Hf$_3$S$_2$SeTe$_3$ (R3, no. 146), sheet, 1-layer by optB88-vdW (remark: doubtful) → ionization potential (IP) 4.86 eV
Ga$_2$SeS (R3m, no. 160), sheet, layer count 2 by rev-vdW-DF2 (remark: doubtful) → ionization potential (IP) 6.11 eV
Pb$_2$OF$_2$ (100) (P4$_2$/nmc, no. 137), d$_{slab}$ = 8.2 Å by DFT (PBEsol) → ionization potential (IP) 6.38 eV
RbMgSbBr$_6$ (11$\bar{2}$0) (P312, no. 149), d$_{slab}$ = 7.1 Å by PBEsol+D3 → ionization potential (IP) 6.64 eV
KCNSe (010) (P2$_1$/c, no. 14), d$_{slab}$ = 3.7 Å by BEEF-vdW → ionization potential (IP) 5.42 eV
YWN$_3$ (100) (Ama2, no. 40), d$_{slab}$ = 5.6 Å by DFT-LDA → ionization potential (IP) 4.34 eV
MgZn$_3$SSe$_3$ (11$\bar{2}$0) (P3m1, no. 156), d$_{slab}$ = 4.0 Å by DFT (PBEsol) → ionization potential (IP) 6.22 eV
V$_2$CdBr$_6$, sheet by r²SCAN+rVV10 → ionization potential (IP) 5.35 eV
SrCa$_2$Te$_3$ (001) (Immm, no. 71), d$_{slab}$ = 20.4 Å by r²SCAN+D3(BJ) → ionization potential (IP) 4.57 eV
MgZn3Te4, (11-20) film, about 11 Å thick by DFT (PBEsol) → ionization potential (IP) 5.39 eV
CsKPdH$_4$ (100) (I$\bar{4}$m2, no. 119), d$_{slab}$ = 12.1 Å by AM05 → ionization potential (IP) 4.06 eV
GaBNP (11$\bar{2}$0) (P3m1, no. 156), d$_{slab}$ = 4.8 Å by hybrid DFT (HSE06) → ionization potential (IP) 5.92 eV
SnTiO$_3$ (010) (P2$_1$/m, no. 11), d$_{slab}$ = 5.6 Å by PBEsol+U → ionization potential (IP) 5.33 eV
Pb4CdS3Se2 (R3m), (11-20) surface, 8.3 Å film by hybrid DFT (HSE06) → ionization potential (IP) 5.21 eV
MgTeMoO6, V substituting for Mo in a sheet, 1 in 4 by hybrid DFT (HSE06) (remark: doubtful) → ionization potential (IP) 8.23 eV
CsCaInBr$_6$ (11$\bar{2}$0) (P312, no. 149), d$_{slab}$ = 14.4 Å by hybrid DFT (HSE06) → ionization potential (IP) 7.44 eV
Ga$_8$Te$_3$Se$_5$ (Cm, no. 8), sheet, 1-layer by r²SCAN+rVV10 (remark: doubtful) → ionization potential (IP) 5.78 eV
Sr$_2$CaBN$_3$ (110) (P4/mmm, no. 123), d$_{slab}$ = 10.4 Å by DFT (r2SCAN) → ionization potential (IP) 2.61 eV
TlCuHfS3 (Cmcm), (110) surface, 7.1 Å film by hybrid DFT (HSE06) → ionization potential (IP) 5.62 eV
In$_2$GaAlTe$_4$ (100) (I$\bar{4}$2m, no. 121), d$_{slab}$ = 4.1 Å by N12 → ionization potential (IP) 4.86 eV
cesium tetrafluoroborate (010) (Pnma, no. 62), d$_{slab}$ = 8.7 Å by r²SCAN+D3(BJ)-ATM+SOC → ionization potential (IP) 8.73 eV
Ca$_2$PbBr$_6$ (10$\bar{1}$0) (P$\bar{3}$1m, no. 162), d$_{slab}$ = 12.6 Å by HSE12 → ionization potential (IP) 7.32 eV
LaAuS$_2$ (10$\bar{1}$0) (R$\bar{3}$m, no. 166), d$_{slab}$ = 7.7 Å by BEEF-vdW → ionization potential (IP) 4.64 eV
potassium difluoroiodate (100) (Pca2$_1$, no. 29), d$_{slab}$ = 8.3 Å by vdW-DF → ionization potential (IP) 6.27 eV
AuAg2SiSe4 (I-42m), (100) surface, 11.5 Å film by hybrid DFT (HSE06) → ionization potential (IP) 6.23 eV
arsenic trioxide (C2, no. 5), sheet, layer count 4 by r²SCAN+D3(BJ) → ionization potential (IP) 6.12 eV
Sc$_3$Ga$_2$N$_5$ (010) (Immm, no. 71), d$_{slab}$ = 8.9 Å by rMS-RPBEl → ionization potential (IP) 3.85 eV
LiNbO3-type magnesium titanate (11$\bar{2}$0) (R3c, no. 161), d$_{slab}$ = 7.6 Å by DFT-LDA → ionization potential (IP) 7.28 eV
TeSe2 (R-3m), sheet, 2 layers by MGGAC → ionization potential (IP) 5.90 eV
Pt$_4$S$_3$Se$_5$, sheet by DFT (PBEsol) (remark: doubtful) → ionization potential (IP) 5.62 eV
YInSnBr$_6$ (11$\bar{2}$0) (P312, no. 149), d$_{slab}$ = 14.8 Å by SOGGA → ionization potential (IP) 5.92 eV
γ′-gallium selenide (R$\bar{3}$m, no. 166), sheet, layer count 2 by r²SCAN+D3(BJ) → ionization potential (IP) 5.66 eV; vs experiment: GaSe (phase not stated): ionisation energy = 5.4 eV